gaseous NiO(OH)⁻, triplet, anion of: hydroxooxonickel by ωB97X-D3(BJ) → shortest Ni-O distance (center to ligand) 1.644 Å, longest Ni-O distance (center to ligand) 1.827 Å, O-Ni-O angle 180 degrees